Relaxed structures from a DFT study of these cases:
- B on C's site with added H near the interface of SiO2 on the polar faces of 4H-SiC
- B on C's site near the interface of SiO2 on the polar faces of 4H-SiC

They can include metastable forms and reference structures, such as a clean host or a free molecule. Learned potentials proposed many of the starting structures, and made any amorphous part.

A periodic cell (BC90H8O63Si120, charge +2, net moment 1 μB), relaxed in r2SCAN:
282
Lattice="11.0972 0 0 -0.4268 11.089 0 -0.8096 0.6209 25.9901" pbc="T T T"
C 4.057 4.633 0.484
C 4.929 1.632 0.623
C 3.175 7.622 0.602
C 10.852 0.104 0.736
C 7.964 1.035 0.704
C 1.886 2.379 0.734
C 7.029 3.883 0.75
C 0.957 5.28 0.687
C 6.171 6.854 0.676
C 8.286 9.02 0.677
C 2.32 10.558 0.728
C 10.011 3.038 0.759
C 9.199 6.041 0.768
C 0.19 8.284 0.774
C 5.306 9.81 0.754
Si 3.625 2.899 1.211
Si 2.762 5.864 1.156
Si 7.031 10.318 1.242
Si 6.588 2.17 1.321
Si 5.736 5.128 1.277
Si 7.85 7.337 1.341
Si 4.882 8.084 1.308
Si 1.902 8.823 1.317
Si 4.032 11.041 1.334
Si 1.457 0.655 1.351
Si 0.594 3.561 1.37
Si 8.733 4.297 1.371
Si -0.219 6.608 1.433
Si 9.983 9.502 1.359
Si 9.632 1.353 1.475
C 3.622 2.898 3.137
C 2.748 5.839 3.107
C 1.467 0.662 3.232
C 6.599 2.149 3.206
C 0.62 3.603 3.245
C 8.737 4.351 3.242
C 5.73 5.106 3.178
C 7.883 7.311 3.217
C 4.884 8.063 3.19
C 1.903 8.8 3.204
C 10.004 9.515 3.241
C 7.041 10.303 3.162
C 4.038 11.03 3.213
C 9.604 1.382 3.311
C -0.221 6.565 3.271
Si 6.178 0.429 3.827
Si 3.182 1.179 3.82
Si 5.311 3.381 3.824
Si 2.343 4.12 3.806
Si 7.438 5.587 3.843
Si 4.451 6.337 3.809
Si 1.502 7.073 3.84
Si 6.59 8.57 3.819
Si 3.605 9.297 3.833
Si 0.212 1.888 3.905
Si 8.299 2.626 3.874
Si 10.445 4.835 3.879
Si 9.582 7.806 3.882
Si 0.623 10.025 3.863
Si 8.727 10.747 3.883
C 6.189 0.421 5.708
C 3.174 1.181 5.712
C 5.318 3.376 5.73
C 2.347 4.12 5.721
C 7.446 5.592 5.736
C 4.456 6.338 5.716
C 1.493 7.066 5.735
C 6.591 8.562 5.723
C 3.602 9.283 5.714
C 0.205 1.89 5.782
C 8.303 2.63 5.757
C 10.448 4.843 5.757
C 9.586 7.802 5.762
C 0.624 10.024 5.762
C 8.726 10.749 5.768
Si 4.044 11.018 6.318
Si 1.492 0.66 6.392
Si 9.583 1.391 6.379
Si 6.592 2.134 6.369
Si 3.621 2.882 6.376
Si 0.647 3.62 6.376
Si 8.733 4.357 6.367
Si 5.733 5.106 6.353
Si 2.765 5.838 6.375
Si -0.215 6.57 6.367
Si 7.865 7.323 6.356
Si 4.881 8.066 6.354
Si 1.909 8.792 6.381
Si 10.013 9.527 6.392
Si 7.011 10.278 6.378
C 8.742 4.366 8.245
C 5.728 5.118 8.242
C -0.22 6.57 8.245
C 7.857 7.337 8.237
C 1.476 0.672 8.285
C 9.583 1.394 8.255
C 6.615 2.162 8.257
C 3.614 2.897 8.279
C 0.652 3.621 8.258
C 2.756 5.836 8.277
C 4.872 8.065 8.26
C 1.873 8.762 8.278
C 10.006 9.534 8.28
C 7.006 10.294 8.281
B 3.998 11.067 8.251
Si 7.017 3.874 8.849
Si 9.166 6.109 8.837
Si 7.883 0.929 8.932
Si 1.925 2.39 8.939
Si 10.048 3.106 8.861
Si 4.041 4.613 8.932
Si 1.054 5.338 8.921
Si 6.172 6.825 8.904
Si 3.178 7.554 8.934
Si 0.183 8.276 8.915
Si 8.301 9.038 8.919
Si -0.666 11.259 8.922
Si 4.939 1.693 8.988
Si 5.347 9.737 8.98
Si 2.298 10.46 8.96
C 10.051 3.1 10.721
C 6.986 3.858 10.699
C 9.156 6.126 10.685
C 7.878 0.932 10.839
C 1.912 2.409 10.842
C 4.036 4.616 10.835
C 1.047 5.345 10.829
C 6.16 6.836 10.794
C 3.185 7.569 10.836
C 0.184 8.293 10.802
C 8.29 9.051 10.805
C 2.307 10.511 10.838
C -0.672 11.278 10.809
C 4.892 1.674 10.907
C 5.314 9.777 10.851
Si 8.731 4.362 11.128
Si 1.464 0.683 11.44
Si 5.766 5.097 11.417
Si -0.265 6.562 11.424
Si 7.875 7.305 11.415
Si 10.01 9.55 11.422
Si 9.586 1.437 11.48
Si 6.609 2.18 11.493
Si 3.597 2.913 11.536
Si 0.602 3.625 11.479
Si 2.755 5.846 11.482
Si 4.887 8.057 11.502
Si 1.881 8.796 11.46
Si 7.023 10.295 11.475
Si 4.008 11.014 11.505
C 8.738 4.342 12.85
C 1.473 0.682 13.288
C 5.813 5.085 13.291
C -0.291 6.537 13.32
C 7.896 7.276 13.304
C 1.869 8.793 13.325
C 10.012 9.563 13.285
C 6.624 2.184 13.415
C 0.563 3.63 13.426
C 2.778 5.861 13.382
C 4.913 8.057 13.429
C 7.017 10.286 13.351
C 4.015 10.983 13.416
C 9.584 1.458 13.45
C 3.58 2.927 13.487
Si 7.634 5.442 13.828
Si 8.355 2.887 13.92
Si 10.193 4.799 13.882
Si 1.412 7.072 13.934
Si 9.591 7.821 13.878
Si 0.612 10.051 13.919
Si 6.163 0.435 13.997
Si 3.159 1.153 13.993
Si 0.224 1.881 14.025
Si 5.346 3.419 13.999
Si 4.548 6.3 13.957
Si 6.658 8.532 13.995
Si 8.727 10.785 13.962
Si 2.24 4.2 14.077
Si 3.547 9.219 14.067
C 8.72 4.416 15.177
H 1.245 7.139 15.379
O 9.532 7.956 15.505
O 6.039 0.43 15.605
O 2.956 1.028 15.618
O 5.511 3.634 15.623
O 4.789 6.166 15.579
O 6.985 8.572 15.62
O 0.661 10.224 15.56
O 8.73 10.528 15.588
O 0.432 1.673 15.678
O 1.978 4.487 15.684
O 3.317 8.942 15.675
Si 8.482 9.018 16.167
Si 1.528 0.554 16.256
H 8.699 4.459 16.263
Si 5.179 4.919 16.559
H 10.412 1.783 17.138
Si 2.385 5.134 17.129
O 2.432 6.75 17.115
Si 3.073 8.245 17.143
Si 6.218 0.746 17.171
O 7.447 1.784 17.31
O 3.866 4.567 17.43
O 6.267 5.29 17.684
O 8.75 8.97 17.73
O 4.884 1.453 17.771
O 4.541 8.174 17.797
O 1.649 0.428 17.852
O 6.083 10.401 17.879
O 10.008 1.529 17.979
O 2.086 9.114 18.083
O 1.484 4.574 18.348
Si 8.594 2.16 18.39
O 8.715 3.782 18.513
O 8.945 6.488 18.703
Si 5.574 9.064 18.652
Si 8.384 7.989 18.961
Si 1.469 10.33 18.96
O 6.772 8.063 19.066
Si 4.554 2.216 19.169
O 2.989 2.597 19.291
Si 5.881 5.042 19.284
O 5.486 3.485 19.433
Si 8.7 5.082 19.485
O 0.047 10.02 19.646
Si 1.876 3.691 19.667
O 8.131 1.464 19.779
H 4.83 5.935 19.761
O 4.836 9.554 19.988
O 0.526 2.983 20.218
O 7.233 5.232 20.156
O 2.487 10.67 20.194
O 4.96 1.163 20.319
O 9.039 8.587 20.299
O 9.807 4.875 20.638
Si 4.043 10.762 20.681
Si 10.078 9.707 20.816
O 2.428 4.646 20.889
Si 8.654 1.177 21.273
Si -0.526 3.605 21.295
O 9.243 11.001 21.312
O 9.501 2.489 21.734
O 1.052 6.712 21.741
O -0.232 9.053 22.079
O 7.345 0.931 22.219
Si 1.638 5.256 22.166
O 4.507 10.654 22.235
O 0.389 4.238 22.506
Si 0.196 7.658 22.731
Si 5.616 11.513 23.055
O 9.96 6.811 23.179
O 2.512 5.524 23.511
O 5.226 1.558 23.841
O 1.136 7.922 24.038
O 8.822 4.46 24.085
O 4.106 3.701 24.204
O 2.612 1.59 24.347
O 9.77 2.029 24.301
O 5.085 5.982 24.295
O 3.946 8.18 24.252
O 6.703 8.223 24.267
O 2.402 10.117 24.316
O 8.714 10.365 24.313
O 6.156 10.635 24.298
O 0.002 11.225 24.31
Si 9.585 5.873 24.417
Si 3.676 5.177 24.577
Si 4.069 2.204 24.723
Si 2.446 8.56 24.732
Si 5.329 7.506 24.788
Si 7.321 9.663 24.805
Si 1.502 11.317 24.869
Si 9.636 11.617 24.854
Si 8.796 3.111 25.017
O 7.444 2.131 25.307
O -0.112 5.711 25.28
O 8.57 6.764 25.35
H 0.99 3.016 25.629
H 6.252 4.496 25.645
H -0.646 8.852 25.67
H 4.465 10.442 25.651

A periodic cell (BC90H8O63Si120, charge +3), relaxed in r2SCAN:
282
Lattice="11.0972 0 0 -0.4268 11.089 0 -0.8096 0.6209 25.9901" pbc="T T T"
C 4.055 4.632 0.482
C 4.927 1.631 0.621
C 3.173 7.622 0.598
C 10.851 0.104 0.732
C 7.965 1.037 0.694
C 1.884 2.38 0.731
C 7.026 3.882 0.747
C 0.954 5.28 0.678
C 6.168 6.854 0.673
C 8.284 9.021 0.675
C 2.317 10.559 0.724
C 10.008 3.038 0.755
C 9.199 6.043 0.76
C 0.188 8.285 0.77
C 5.303 9.811 0.75
Si 3.622 2.902 1.208
Si 2.759 5.867 1.152
Si 7.025 10.321 1.238
Si 1.454 0.657 1.347
Si 6.58 2.173 1.318
Si 5.731 5.13 1.274
Si 7.845 7.34 1.339
Si 4.877 8.086 1.305
Si 1.9 8.826 1.313
Si 4.027 11.043 1.33
Si 0.59 3.564 1.367
Si 8.729 4.3 1.368
Si -0.224 6.612 1.429
Si 9.979 9.505 1.356
Si 9.631 1.357 1.473
C 3.621 2.896 3.136
C 2.746 5.838 3.105
C 1.466 0.662 3.229
C 6.599 2.145 3.203
C 0.618 3.603 3.242
C 8.735 4.351 3.24
C 5.728 5.105 3.176
C 7.882 7.31 3.214
C 4.883 8.061 3.188
C 1.901 8.799 3.201
C 10.003 9.515 3.239
C 7.041 10.302 3.16
C 4.037 11.027 3.212
C 9.602 1.381 3.309
C -0.221 6.564 3.267
Si 6.175 0.429 3.828
Si 3.179 1.179 3.818
Si 5.307 3.382 3.823
Si 2.341 4.121 3.805
Si 7.436 5.588 3.843
Si 4.448 6.337 3.808
Si 1.501 7.074 3.839
Si 6.587 8.571 3.819
Si 3.602 9.297 3.831
Si 0.21 1.889 3.904
Si 8.298 2.627 3.874
Si 10.443 4.836 3.878
Si 9.58 7.808 3.881
Si 0.621 10.025 3.862
Si 8.725 10.748 3.883
C 6.188 0.418 5.71
C 3.174 1.177 5.713
C 5.317 3.374 5.728
C 2.346 4.118 5.721
C 7.444 5.591 5.735
C 4.454 6.337 5.715
C 1.491 7.065 5.734
C 6.59 8.561 5.721
C 3.601 9.28 5.713
C 0.203 1.89 5.781
C 8.301 2.629 5.757
C 10.446 4.842 5.757
C 9.585 7.801 5.761
C 0.623 10.023 5.761
C 8.726 10.749 5.766
Si 4.041 11.011 6.316
Si 1.49 0.659 6.392
Si 9.582 1.39 6.38
Si 6.59 2.131 6.371
Si 3.62 2.879 6.376
Si 0.645 3.619 6.377
Si 8.732 4.356 6.367
Si 5.733 5.104 6.353
Si 2.764 5.836 6.375
Si -0.215 6.569 6.368
Si 7.865 7.321 6.356
Si 4.882 8.064 6.354
Si 1.908 8.789 6.38
Si 10.013 9.526 6.392
Si 7.013 10.275 6.38
C 8.739 4.366 8.246
C 5.726 5.117 8.242
C -0.219 6.572 8.245
C 7.858 7.337 8.237
C 1.47 0.674 8.285
C 9.582 1.396 8.256
C 6.611 2.156 8.26
C 3.613 2.893 8.28
C 0.649 3.624 8.26
C 2.756 5.838 8.277
C 4.874 8.067 8.259
C 1.877 8.767 8.277
C 10.008 9.536 8.28
C 7.016 10.292 8.281
B 4.003 11.059 8.252
Si 7.014 3.874 8.85
Si 9.166 6.11 8.836
Si 7.885 0.928 8.934
Si 1.921 2.393 8.94
Si 10.045 3.109 8.862
Si 4.04 4.615 8.934
Si 1.054 5.34 8.923
Si 6.173 6.827 8.904
Si 3.18 7.558 8.934
Si 0.184 8.279 8.914
Si 8.305 9.038 8.919
Si -0.669 11.261 8.922
Si 4.936 1.695 8.998
Si 5.358 9.742 8.978
Si 2.288 10.472 8.957
C 10.052 3.102 10.727
C 6.986 3.858 10.7
C 9.157 6.128 10.685
C 7.88 0.932 10.841
C 1.912 2.413 10.843
C 4.036 4.617 10.835
C 1.048 5.347 10.83
C 6.161 6.837 10.793
C 3.187 7.571 10.836
C 0.186 8.295 10.8
C 8.293 9.052 10.805
C 2.309 10.515 10.836
C -0.671 11.28 10.809
C 4.893 1.677 10.91
C 5.318 9.78 10.85
Si 8.727 4.368 11.126
Si 1.464 0.688 11.442
Si 5.764 5.099 11.418
Si -0.264 6.565 11.426
Si 7.875 7.308 11.416
Si 10.012 9.553 11.425
Si 9.587 1.439 11.487
Si 6.612 2.181 11.498
Si 3.597 2.915 11.542
Si 0.604 3.629 11.485
Si 2.755 5.848 11.486
Si 4.888 8.059 11.505
Si 1.883 8.799 11.46
Si 7.026 10.297 11.479
Si 4.01 11.015 11.51
C 8.748 4.334 12.852
C 1.476 0.682 13.288
C 5.818 5.083 13.29
C -0.287 6.537 13.321
C 7.9 7.274 13.303
C 1.872 8.794 13.324
C 10.015 9.562 13.286
C 6.628 2.182 13.417
C 0.568 3.63 13.427
C 2.782 5.861 13.383
C 4.917 8.057 13.429
C 7.021 10.284 13.352
C 4.018 10.981 13.417
C 9.588 1.455 13.453
C 3.583 2.928 13.49
Si 7.634 5.446 13.831
Si 8.358 2.885 13.927
Si 10.199 4.801 13.886
Si 1.416 7.074 13.939
Si 9.594 7.822 13.884
Si 0.614 10.053 13.925
Si 6.166 0.434 14.005
Si 3.162 1.155 14
Si 0.229 1.884 14.033
Si 5.349 3.421 14.006
Si 4.551 6.301 13.963
Si 6.66 8.532 14
Si 8.73 10.784 13.97
Si 2.243 4.203 14.086
Si 3.549 9.218 14.075
C 8.719 4.42 15.173
H 1.248 7.143 15.383
O 9.534 7.956 15.507
O 6.04 0.427 15.608
O 2.959 1.026 15.621
O 5.519 3.637 15.626
O 4.797 6.166 15.58
O 6.989 8.57 15.621
O 0.663 10.226 15.561
O 8.733 10.526 15.591
O 0.44 1.676 15.68
O 1.974 4.49 15.687
O 3.317 8.939 15.676
Si 8.485 9.017 16.176
Si 1.532 0.555 16.265
H 8.696 4.468 16.26
Si 5.181 4.92 16.568
Si 2.384 5.134 17.137
O 2.431 6.75 17.114
Si 6.222 0.744 17.178
H 10.429 1.805 17.161
Si 3.073 8.244 17.15
O 7.455 1.779 17.304
O 3.865 4.564 17.427
O 6.269 5.29 17.689
O 8.753 8.972 17.736
O 4.889 1.457 17.771
O 4.543 8.172 17.797
O 1.651 0.43 17.857
O 6.083 10.398 17.882
O 10.012 1.528 17.986
O 2.084 9.116 18.083
Si 8.597 2.162 18.39
O 1.484 4.57 18.352
O 8.717 3.785 18.503
O 8.949 6.489 18.7
Si 5.575 9.06 18.657
Si 8.385 7.987 18.967
Si 1.468 10.33 18.966
O 6.774 8.06 19.066
Si 4.558 2.215 19.173
O 2.993 2.595 19.293
Si 5.886 5.042 19.293
O 5.489 3.485 19.438
Si 8.706 5.082 19.481
O 0.043 10.022 19.645
Si 1.878 3.687 19.671
O 8.128 1.469 19.778
H 4.835 5.936 19.768
O 4.835 9.548 19.992
O 0.53 2.976 20.224
O 7.242 5.23 20.158
O 2.486 10.667 20.198
O 4.963 1.157 20.319
O 9.038 8.586 20.305
O 9.816 4.873 20.631
Si 4.043 10.758 20.682
Si 10.075 9.71 20.815
O 2.429 4.645 20.892
Si 8.653 1.181 21.271
Si -0.525 3.603 21.294
O 9.24 11.004 21.313
O 9.498 2.492 21.736
O 1.052 6.715 21.739
O -0.232 9.061 22.08
O 7.346 0.934 22.222
Si 1.634 5.257 22.163
O 4.504 10.652 22.238
O 0.385 4.242 22.509
Si 0.194 7.662 22.725
Si 5.615 11.513 23.051
O 9.957 6.816 23.173
O 2.507 5.528 23.512
O 5.226 1.557 23.843
O 1.129 7.924 24.038
O 8.815 4.463 24.083
O 4.106 3.703 24.204
O 3.944 8.18 24.25
O 2.607 1.594 24.346
O 9.762 2.026 24.3
O 5.085 5.98 24.296
O 6.704 8.22 24.268
O 2.404 10.119 24.315
O 8.714 10.36 24.312
O 6.153 10.636 24.299
O 0 11.225 24.307
Si 9.581 5.875 24.406
Si 3.673 5.179 24.569
Si 4.066 2.204 24.715
Si 2.443 8.559 24.723
Si 5.327 7.506 24.782
Si 7.318 9.663 24.798
Si 9.634 11.614 24.846
Si 1.501 11.318 24.861
Si 8.793 3.114 25.009
O 7.438 2.131 25.307
O -0.119 5.714 25.278
O 8.569 6.765 25.348
H 0.987 3.02 25.625
H 6.247 4.496 25.642
H 4.462 10.441 25.647
H -0.649 8.853 25.665

A periodic cell (BC90H8O63Si120, charge +4, net moment 1 μB), relaxed in r2SCAN:
282
Lattice="11.0972 0 0 -0.4268 11.089 0 -0.8096 0.6209 25.9901" pbc="T T T"
C 4.047 4.628 0.497
C 4.921 1.627 0.638
C 3.168 7.617 0.611
C 10.845 0.101 0.746
C 7.955 1.03 0.718
C 1.878 2.376 0.746
C 0.944 5.273 0.69
C 6.166 6.846 0.688
C 8.277 9.018 0.689
C 2.312 10.554 0.74
C 10.001 3.031 0.77
C 7.018 3.874 0.768
C 9.193 6.03 0.77
C 0.182 8.281 0.784
C 5.299 9.805 0.768
Si 3.617 2.895 1.22
Si 2.755 5.863 1.165
Si 6.577 2.162 1.337
Si 5.727 5.123 1.286
Si 4.876 8.078 1.315
Si 1.896 8.819 1.321
Si 7.022 10.315 1.254
Si 4.024 11.037 1.34
Si 1.449 0.652 1.357
Si 0.583 3.555 1.378
Si 8.724 4.287 1.382
Si -0.227 6.61 1.444
Si 7.842 7.336 1.351
Si 9.974 9.501 1.365
Si 9.624 1.349 1.485
C 2.74 5.834 3.122
C 1.457 0.661 3.245
C 6.589 2.14 3.232
C 3.614 2.893 3.156
C 5.724 5.099 3.193
C 7.877 7.304 3.229
C 4.879 8.055 3.203
C 1.893 8.793 3.213
C 7.031 10.299 3.187
C 4.028 11.022 3.23
C 9.593 1.38 3.326
C 0.609 3.602 3.257
C 8.728 4.346 3.258
C -0.231 6.561 3.282
C 9.994 9.512 3.252
Si 6.162 0.42 3.844
Si 3.171 1.174 3.826
Si 5.302 3.378 3.838
Si 2.332 4.115 3.817
Si 4.445 6.328 3.818
Si 1.492 7.067 3.845
Si 6.586 8.562 3.83
Si 3.597 9.285 3.83
Si 0.2 1.888 3.912
Si 8.29 2.622 3.89
Si 10.435 4.831 3.889
Si 7.431 5.582 3.854
Si 9.574 7.803 3.889
Si 0.613 10.021 3.862
Si 8.721 10.747 3.894
C 3.165 1.172 5.733
C 5.311 3.372 5.749
C 2.335 4.115 5.74
C 4.454 6.328 5.733
C 1.481 7.059 5.747
C 6.593 8.554 5.74
C 3.595 9.265 5.719
C 6.171 0.412 5.758
C 0.191 1.895 5.793
C 8.289 2.627 5.783
C 10.436 4.841 5.777
C 7.442 5.587 5.757
C 9.582 7.8 5.775
C 0.618 10.023 5.764
C 8.723 10.754 5.783
Si 4.003 10.984 6.303
Si 1.471 0.662 6.383
Si 9.575 1.397 6.396
Si 6.578 2.137 6.397
Si 3.614 2.881 6.383
Si 0.632 3.62 6.391
Si 8.726 4.354 6.386
Si 5.733 5.097 6.37
Si 2.759 5.835 6.377
Si -0.226 6.567 6.379
Si 7.87 7.315 6.371
Si 4.886 8.054 6.358
Si 1.897 8.783 6.369
Si 10.011 9.526 6.389
Si 7.017 10.268 6.391
C 1.46 0.686 8.279
C 9.579 1.41 8.287
C 6.603 2.158 8.299
C 3.609 2.904 8.29
C 0.635 3.628 8.289
C 8.739 4.364 8.281
C 5.739 5.103 8.276
C 2.756 5.85 8.28
C -0.224 6.575 8.273
C 7.877 7.326 8.268
C 4.891 8.055 8.262
C 1.897 8.784 8.27
C 10.024 9.537 8.28
C 7.047 10.283 8.288
B 4.064 11.054 8.281
Si 7.88 0.923 8.934
Si 1.918 2.404 8.927
Si 10.028 3.126 8.901
Si 7.034 3.875 8.895
Si 4.028 4.62 8.915
Si 1.058 5.35 8.919
Si 9.166 6.091 8.877
Si 6.172 6.829 8.888
Si 3.193 7.569 8.918
Si 0.194 8.29 8.905
Si 8.322 9.046 8.901
Si 2.253 10.508 8.912
Si -0.671 11.267 8.908
Si 4.906 1.718 9.017
Si 5.377 9.744 8.952
C 7.886 0.929 10.845
C 1.93 2.407 10.831
C 10.039 3.12 10.816
C 7.032 3.871 10.797
C 4.021 4.615 10.826
C 1.059 5.349 10.832
C 9.161 6.093 10.777
C 6.165 6.846 10.787
C 3.198 7.576 10.827
C 0.202 8.296 10.8
C 8.313 9.07 10.797
C 5.33 9.786 10.848
C 2.335 10.529 10.802
C -0.648 11.273 10.797
C 4.898 1.687 10.931
Si 8.756 4.353 11.319
Si 5.732 5.109 11.349
Si 7.88 7.349 11.348
Si 1.486 0.684 11.419
Si -0.232 6.573 11.419
Si 1.907 8.803 11.431
Si 10.033 9.547 11.409
Si 9.606 1.398 11.455
Si 6.619 2.161 11.493
Si 3.606 2.915 11.54
Si 0.649 3.619 11.45
Si 2.762 5.862 11.47
Si 4.894 8.075 11.483
Si 7.028 10.293 11.463
Si 4.031 11.009 11.492
C 8.667 4.419 13.231
C 5.716 5.115 13.243
C 1.495 0.68 13.27
C -0.263 6.552 13.338
C 7.878 7.373 13.271
C 1.883 8.816 13.301
C 10.03 9.547 13.277
C 7.022 10.306 13.344
C 9.629 1.401 13.4
C 6.624 2.167 13.431
C 0.633 3.601 13.366
C 2.767 5.881 13.377
C 4.906 8.082 13.418
C 4.018 10.989 13.408
C 3.606 2.937 13.509
Si 7.392 5.674 13.493
Si 8.362 2.638 13.914
Si 10.447 4.813 13.867
Si 1.445 7.114 13.942
Si 9.605 7.83 13.886
Si 0.629 10.057 13.911
Si 6.149 0.413 14.008
Si 3.173 1.15 13.998
Si 0.26 1.863 14.01
Si 5.364 3.425 14.01
Si 4.494 6.353 13.956
Si 6.619 8.595 13.999
Si 8.743 10.743 13.95
Si 2.278 4.209 14.079
Si 3.546 9.239 14.068
C 9.074 4.074 14.887
H 1.262 7.194 15.383
O 9.492 7.923 15.501
O 0.662 10.227 15.546
O 6.039 0.414 15.607
O 2.963 1.02 15.616
O 5.646 3.71 15.598
H 8.482 4.64 15.616
O 4.796 6.186 15.555
O 6.973 8.581 15.609
O 8.744 10.512 15.573
O 0.452 1.68 15.653
O 1.914 4.518 15.659
O 3.315 8.937 15.664
Si 8.469 9.016 16.18
Si 1.534 0.551 16.262
Si 5.187 4.953 16.557
Si 2.374 5.133 17.121
O 2.451 6.747 17.099
Si 6.233 0.736 17.18
H 10.472 1.876 17.205
Si 3.077 8.251 17.15
O 7.476 1.765 17.273
O 3.853 4.521 17.338
O 6.248 5.348 17.685
O 8.746 8.972 17.732
O 1.643 0.428 17.849
O 4.901 1.46 17.753
O 4.548 8.182 17.788
O 6.099 10.392 17.878
O 10.021 1.54 17.987
O 2.08 9.119 18.072
O 1.493 4.57 18.343
Si 8.6 2.174 18.377
O 8.705 3.803 18.431
O 8.951 6.49 18.67
Si 5.578 9.062 18.664
Si 8.387 7.983 18.969
Si 1.465 10.331 18.968
O 6.775 8.056 19.065
Si 4.567 2.219 19.158
O 3.006 2.609 19.274
Si 5.893 5.054 19.295
O 5.501 3.495 19.387
Si 8.717 5.077 19.445
O 0.044 10.017 19.647
Si 1.886 3.689 19.673
O 8.121 1.499 19.768
H 4.832 5.931 19.781
O 4.834 9.556 19.988
O 7.259 5.228 20.138
O 0.545 2.965 20.216
O 2.492 10.679 20.186
O 4.973 1.165 20.302
O 9.047 8.574 20.3
O 9.829 4.85 20.584
Si 4.045 10.77 20.682
Si 10.073 9.707 20.82
O 2.43 4.655 20.885
Si 8.645 1.186 21.264
Si -0.516 3.594 21.283
O 9.222 11 21.287
O 9.506 2.486 21.729
O 1.048 6.719 21.744
O -0.241 9.06 22.087
O 7.339 0.94 22.214
Si 1.634 5.262 22.165
O 4.501 10.667 22.234
O 0.384 4.243 22.495
Si 0.19 7.662 22.736
Si 5.615 11.518 23.058
O 9.955 6.808 23.182
O 2.505 5.522 23.515
O 5.226 1.557 23.855
O 1.126 7.922 24.046
O 8.81 4.457 24.096
O 4.099 3.698 24.218
O 9.755 2.022 24.307
O 5.081 5.974 24.31
O 3.943 8.176 24.263
O 6.703 8.213 24.285
O 2.402 10.116 24.328
O 8.712 10.355 24.326
O 6.152 10.629 24.296
O -0.004 11.223 24.32
O 2.607 1.589 24.36
Si 9.576 5.867 24.414
Si 3.668 5.175 24.58
Si 4.065 2.2 24.73
Si 2.441 8.556 24.734
Si 5.325 7.5 24.795
Si 7.314 9.659 24.809
Si 1.498 11.314 24.874
Si 9.629 11.612 24.858
Si 8.784 3.105 25.023
O 7.433 2.123 25.325
O -0.125 5.719 25.292
O 8.572 6.761 25.365
H 0.986 3.013 25.64
H 6.24 4.48 25.662
H -0.655 8.846 25.679
H 4.462 10.437 25.664
